Simulation summary

a-HfO₂ (6.7 OH/nm²), reaction O-H* + Hf(OiPr)4 → O-Hf(OiPr)3* + iPrOH (Hf(OiPr)4 = tetraisopropoxohafnium) at a full inhibitor layer of bis(dimethylamino)dimethylsilane (bound by SiMe2(NMe2)2 + H* → SiC4H12N* + C2H7N; 1.7 per nm²), A = 1.19 nm², P = 10 Pa by transition-state theory on r2SCAN+rVV10 (remark: not checked against measurements; a surface atom is drawn up, over an unknown barrier; crowded by its periodic images; from a constrained structure, not a true saddle; one patch of a glass that a learned potential made; the top may be a constrained point on the way into the layer; with estimated vibrations) -> Arrhenius activation energy of the surface reaction starting from the adsorbed state at 250 °C 1.29 eV, base-10 logarithm of the Arrhenius A factor for reaction from the adsorbed precursor state in s⁻¹ at 250 °C 11.3, common logarithm of the forward reaction rate coefficient (per second, from the adsorbed state) at 250 °C -1.2
bare (010) surface plane of NiSi (Pnma indexing, shortest cell edge along b), reaction MoO2Cl2 → MoOCl2* + O* at a full inhibitor layer of aniline (bound by aniline → C6H6N* + H*; 2.7 per nm²), A = 1.13 nm², P = 10 Pa by transition-state theory on r2SCAN+rVV10 (remark: not checked against measurements; the slab has a lower form; with estimated vibrations) -> Arrhenius activation energy of the surface reaction starting from the adsorbed state at 400 °C 1.32 eV, base-10 logarithm of the Arrhenius A factor for reaction from the adsorbed precursor state in s⁻¹ at 400 °C 13.2, common logarithm of the forward reaction rate coefficient (per second, from the adsorbed state) at 400 °C 3.4, log10 of the rate constant of the reverse reaction in s⁻¹ at 400 °C 10.9, log10 of the one-way (forward) rate per site in s⁻¹ at 400 °C, with no reverse reaction 3.3
Si(110), with one H on each top Si atom, reaction Ge2H6 → GeH2(GeH3)* + H* (opening one of the surface's Si-Si bonds), 1.25 nm² cell, gas at 10 Pa by transition-state theory on HSE06-D3(BJ)//r2SCAN+rVV10 (remark: r2SCAN+rVV10 missed its lab check on sticking probabilities; a higher saddle may lie on the way; other bonds change too) -> Arrhenius activation energy of the surface reaction starting from the adsorbed state at 250 °C 2.25 eV, common logarithm of the forward reaction rate coefficient (per second, from the adsorbed state) at 250 °C -9.7, log10 of the rate constant of the reverse reaction in s⁻¹ at 250 °C -1.1, log10 of the one-way (forward) rate per site in s⁻¹ at 250 °C, with no reverse reaction -18.2
clean Pt(111) surface, reaction Hf(NMe2)4 → C8H23HfN4* + H* (by C-H scission; Hf(NMe2)4 = tetrakis(dimethylamido)hafnium) at a full inhibitor layer of acetic acid (bound by AcOH → C2H3O2* + ½ H2; 7.2 per nm²), A = 1.67 nm², P = 10 Pa by transition-state theory on optB88-vdW//r2SCAN+rVV10 (remark: not checked against measurements; an inhibitor lifts off the surface, over an unknown barrier; an unconfirmed saddle; includes a rearrangement of the surface; the inhibitors move aside, over an unknown barrier; with estimated vibrations) -> Arrhenius activation energy of the surface reaction starting from the adsorbed state at 250 °C 0.65 eV, common logarithm of the forward reaction rate coefficient (per second, from the adsorbed state) at 250 °C 3.0, log10 of the reaction probability at 250 °C -10.2
amorphous SiO2 with 4.1 OH per nm², reaction O-H* + RuCpEt(CO)2 → O-RuEt(CO)2* + CpH (RuCpEt(CO)2 = dicarbonyl(cyclopentadienyl)(ethyl)ruthenium) at a full inhibitor layer of acetic acid (bound by AcOH + OH* → C2H3O2* + H2O; 3.4 per nm²), less one molecule per cell,, 1.45 nm² cell, gas at 10 Pa by transition-state theory on ωB97M-V//r2SCAN+rVV10 (remark: not checked against measurements; one patch of a glass that a learned potential made; the slab has a lower form; with estimated vibrations) -> Arrhenius activation energy of the surface reaction starting from the adsorbed state at 250 °C 1.79 eV, common logarithm of the forward reaction rate coefficient (per second, from the adsorbed state) at 250 °C -5.0, log10 of the rate constant of the reverse reaction in s⁻¹ at 250 °C 5.1, Arrhenius activation energy for product desorption into the gas phase at 250 °C 1.01 eV, base-10 logarithm of the product desorption rate constant in s⁻¹ at 250 °C 6.9, log10 of the reaction probability at 250 °C -16.3
Si₀.₅Ge₀.₅(100)(2×1) at 1 ML H coverage (one H on each dimer atom), reaction Ge-H* + Hf(NEtMe)4 → Ge-Hf(NEtMe)3* + HNEtMe (Hf(NEtMe)4 = tetrakis(ethylmethylamido)hafnium), A = 1.22 nm², P = 10 Pa by transition-state theory on HSE06-D3(BJ)//r2SCAN+rVV10 (remark: r2SCAN+rVV10 missed its lab check on sticking probabilities; crowded by its periodic images; one random arrangement of the alloy) -> Arrhenius activation energy of the surface reaction starting from the adsorbed state at 250 °C 0.35 eV, common logarithm of the forward reaction rate coefficient (per second, from the adsorbed state) at 250 °C 9.7, log10 of the rate constant of the reverse reaction in s⁻¹ at 250 °C 11.1, log10 of the reaction probability at 250 °C -0.8
clean TiN(100) surface, reaction MoCl5 → MoCl4* + Cl* at a full inhibitor layer of pentanenitrile (bound by BuCN → C5H8N* + ½ H2; 2.8 per nm²), less one molecule per cell,, A = 1.78 nm², P = 10 Pa by transition-state theory on r2SCAN+rVV10 (remark: not checked against measurements; an unconfirmed saddle; its electronic state is in doubt; with estimated vibrations) -> Arrhenius activation energy of the surface reaction starting from the adsorbed state at 400 °C 0.51 eV, base-10 logarithm of the Arrhenius A factor for reaction from the adsorbed precursor state in s⁻¹ at 400 °C 13.2, common logarithm of the forward reaction rate coefficient (per second, from the adsorbed state) at 400 °C 9.4, log10 of the rate constant of the reverse reaction in s⁻¹ at 400 °C 8.4, log10 of the one-way (forward) rate per site in s⁻¹ at 400 °C, with no reverse reaction 4.1
clean Cu(111) surface, reaction HfCl4 → HfCl3* + Cl* at a full inhibitor layer of diethyl disulfide (bound by Et2S2 → 2 C2H5S*; 2.7 per nm²), less one molecule per cell,, A = 1.48 nm², P = 10 Pa by transition-state theory on rev-vdW-DF2//r2SCAN+rVV10 (remark: not checked against measurements; the inhibitors move aside, over an unknown barrier; the reference layer relaxed to a lower form; with estimated vibrations) -> Arrhenius activation energy of the surface reaction starting from the adsorbed state at 250 °C 0.48 eV, common logarithm of the forward reaction rate coefficient (per second, from the adsorbed state) at 250 °C 8.5, log10 of the rate constant of the reverse reaction in s⁻¹ at 250 °C 8.6, log10 of the one-way (forward) rate per site in s⁻¹ at 250 °C, with no reverse reaction 4.1
clean Mo(110) surface, reaction [O]* + Mo(cht)(CO)3 → [O]Mo(cht)(CO)2* + CO (Mo(cht)(CO)3 = tricarbonyl(cycloheptatriene)molybdenum) at a full inhibitor layer of acetic acid (bound by AcOH → C2H3O* + O* + ½ H2; 3.9 per nm²), A = 1.54 nm², P = 10 Pa by transition-state theory on rev-vdW-DF2//r2SCAN+rVV10 (remark: not checked against measurements; from a constrained structure, not a true saddle; with estimated vibrations) -> Arrhenius activation energy of the surface reaction starting from the adsorbed state at 250 °C 1.18 eV, common logarithm of the forward reaction rate coefficient (per second, from the adsorbed state) at 250 °C -1.7, log10 of the reaction probability at 250 °C -14.7
amorphous TiO₂ with an OH density of 4.1 per nm², holding the product of O-H* + MoO₂Br₂ → O-MoO₂Br* + HBr, reaction MoO2Br* + H2 → MoHO2* + HBr, A = 1.46 nm², P = 10 Pa by transition-state theory on r2SCAN+rVV10 (remark: not checked against measurements; one patch of a glass that a learned potential made; the precursor's own reaction is doubtful) -> Arrhenius activation energy of the surface reaction starting from the adsorbed state at 250 °C 1.16 eV, base-10 logarithm of the Arrhenius A factor for reaction from the adsorbed precursor state in s⁻¹ at 250 °C 9.7, common logarithm of the forward reaction rate coefficient (per second, from the adsorbed state) at 250 °C -1.4, log10 of the rate constant of the reverse reaction in s⁻¹ at 250 °C 9.3, Arrhenius activation energy for product desorption into the gas phase at 250 °C 0.37 eV, log10 of the prefactor of desorption of the gaseous product in s⁻¹ at 250 °C 14.9
amorphous MoO₃, OH coverage 4.1 nm⁻² (native MoOx model), reaction O-H* + Ru(tmm)(CO)3 → O-Ru(CO)3(tmm·H)* (Ru(tmm)(CO)3 = tricarbonyl(trimethylenemethane)ruthenium) at a full inhibitor layer of ethanol (bound by EtOH + OH* → C2H5O* + H2O; 3.4 per nm²), A = 1.46 nm², P = 10 Pa by transition-state theory on rev-vdW-DF2//r2SCAN+rVV10 (remark: not checked against measurements; from a constrained structure, not a true saddle; one patch of a glass that a learned potential made; with estimated vibrations) -> Arrhenius activation energy of the surface reaction starting from the adsorbed state at 250 °C 0.70 eV, common logarithm of the forward reaction rate coefficient (per second, from the adsorbed state) at 250 °C 6.4, log10 of the rate constant of the reverse reaction in s⁻¹ at 250 °C 3.4, log10 of the one-way (forward) rate per site in s⁻¹ at 250 °C, with no reverse reaction -2.5
bare Ru(0001), reaction Ru(EtCp)2 → C14H17Ru* + H* (by C-H scission; Ru(EtCp)2 = bis(ethylcyclopentadienyl)ruthenium) at a full inhibitor layer of phenylphosphonic acid (bound by PhPO3H2 → PC6H6O3* + ½ H2; 1.9 per nm²), less one molecule per cell,, 1.57 nm² cell, gas at 10 Pa by transition-state theory on rev-vdW-DF2//r2SCAN+rVV10 (remark: not checked against measurements; with estimated vibrations) -> Arrhenius activation energy of the surface reaction starting from the adsorbed state at 250 °C 0.07 eV, common logarithm of the forward reaction rate coefficient (per second, from the adsorbed state) at 250 °C 12.4, log10 of the rate constant of the reverse reaction in s⁻¹ at 250 °C 6.8, log10 of the reaction probability at 250 °C 0.0